DFT results

the lanthanum tin hydride La₂SnH in P4/nmm, No. 129 was studied in DFT (LDA), where its compression modulus equals 60 GPa.

Within r2SCAN+rVV10, aluminium oxyfluoride in R3m, No. 160 is found to have a compression modulus of 74 GPa.